Compound & Case & Theory & Remark & E_seg at the most stable site (reference: most stable site in bulk Ru, negative = bound) [eV] \\
\hline
Zn at the (10-12)[1-210] symmetric tilt grain boundary in hcp Ru & solute coverage 1.46 atoms/nm² & DFT-r2SCAN & this method missed its lab check & -0.56 \\